Formula	System	Theory	Remark	Result
a-Si₃N₄ with 4.3 NH₂/nm² and 4.3 NH/nm²	reaction N-H* + WF6 → N-WF5* + HF at a full inhibitor layer of acetylacetone (enol) (bound by Hacac + NH2* → C5H7O2* + NH3; 3.4 per nm²), less one molecule per cell,, lateral cell area 1.16 nm², under 10 Pa of gas	transition-state theory on optB88-vdW//r²SCAN+rVV10	not checked against measurements; from a constrained structure, not a true saddle; its edge-sharing tetrahedra may be unusually reactive; one patch of a glass that a learned potential made; the slab has a lower form; with estimated vibrations	log10 of the net rate per site in s⁻¹, ignoring competing reactions (250 °C) -9.1; log10 of the net rate per site in s⁻¹, ignoring competing reactions (400 °C) -6.8; log10 of the net rate per site in s⁻¹, ignoring competing reactions (550 °C) -5.4
amorphous SiO2 with 4.1 OH per nm²	reaction O-H* + Ru(acac)2(CO)2 → O-Ru(acac)(CO)2* + Hacac (Ru(acac)2(CO)2 = bis(acetylacetonato)dicarbonylruthenium) at a full inhibitor layer of (dimethylamino)trimethylsilane (bound by SiMe3(NMe2) + H* → SiC3H9* + C2H7N; 2.8 per nm²), less one molecule per cell,, 1.45 nm² cell, gas at 10 Pa	transition-state theory on HSE06-D3(BJ)//r²SCAN+rVV10	not checked against measurements; crowded by its periodic images; from a constrained structure, not a true saddle; one patch of a glass that a learned potential made; the slab has a lower form; the top may be a constrained point on the way into the layer; with estimated vibrations	log10 of the net rate per site in s⁻¹, ignoring competing reactions (150 °C) -14.7; log10 of the net rate per site in s⁻¹, ignoring competing reactions (250 °C) -12.7; log10 of the net rate per site in s⁻¹, ignoring competing reactions (350 °C) -11.2